According to r2SCAN+rVV10, the Lu(Ti) defect in ilmenite-type magnesium metatitanate (on 1 of 8 sublattice sites) (remark: doubtful: it includes the strain energy of another functional's geometry) has a substitutional energy of 2.69 eV.

At the TASK level, the Mo(Ag) defect in chalcopyrite silver indium telluride (25% Mo doping) (remark: doubtful: the run may have ended in a false, metastable or unconverged electronic or spin state) shows a net spin magnetization integrated over the cell of 1 μB and a largest local spin magnetic moment μ_spin of 0.766 μB.

According to PBEsol, the (10-10) surface of Ti3N [R-3c] (5.9 Å film) has a surface energy per unit area of 2.56 J/m².

At the r2SCAN level, Hf2AlGa5 [Cmmm, no. 65] shows an electronic density of states near the Fermi level (within about 0.4 eV) of 0.283 states/eV per atom and a formation energy referenced to the I4/mmm phases of HfGa3 and HfAl3 of 24.25 meV/atom.

According to PBEsol, the Ga(Al) defect (site 5 of 5) in CoPtNi3Al5 [P4mm, no. 99] (on 1 of 20 sublattice sites) has a substitutional energy of 0.51 eV.

At the r2SCAN+SOC level, In5P2As2Sb [Cm] (remark: doubtful: it includes the strain energy of another functional's geometry) shows an E_form of -0.34 eV per atom.

At the PET-MAD-S 1.6 (machine-learned potential) level, Li3TeF [Pm-3m] shows a compression modulus of 41 GPa.

At the HSE06 level, the (010) surface of CsZnInP2 [C2/m] (8.3 Å film) shows an electron affinity (EA) of 2.72 eV.

According to r2SCAN+SOC, the S(Se) defect (site 4 of 7) in Pb6Sn2Se7Te [Pm, no. 6] (on 1 of 14 sublattice sites) (remark: doubtful: it includes the strain energy of another functional's geometry) has a substitutional energy of 0.04 eV.

At the r2SCAN level, the neutral V(In) defect (site 1 of 3) in In3Al2N3As2 [Cm, no. 8] (30-atom simulation cell) shows a largest displacement of a host atom of 0.577 angstrom.

At the PBEsol level, the Br(Cl) defect in Cs2TiF4Cl2 [C2/m, no. 12] (on 1 of 8 sublattice sites) (remark: doubtful: the cells may differ in a second way, such as a distortion that only some of them made, so their differences needn't come from the stated change) shows a lattice constant a of 11.27 angstrom, a b-axis length of 6.829 angstrom, a lattice constant c of 7.357 angstrom and a change in average atomic volume of 7.604 %.

At the r2SCAN level, ZnIn2Se2S2 [Cmm2, no. 35] shows an E_form of -0.80 eV per atom.

According to r2SCAN, the (010) surface of Sc6SiSe5 [C2/m] (17.2 Å film) has a surface energy per unit area of 0.89 J/m².

At the r2SCAN level, the (100) surface of Sn2Te5 [C2/m] (5.8 Å film) shows an ionization energy of 4.83 eV.

At the HSE06 level, InAl3P2As2(010) surface [Cm, no. 8] (t_film = 10.0 Å) shows an electron affinity (EA) of 4.27 eV.

At the PBEsol level, the C(N) defect (site 2 of 2) in Hf4CrN3 [P6_3/mmc, no. 194] (16.7% C doping) shows a lattice constant a of 3.163 angstrom, a lattice constant c of 24.36 angstrom, a ⟨d_NN⟩ (dopant site, 6-fold coordination) of 2.255 angstrom and a change in average atomic volume of 0.622 %.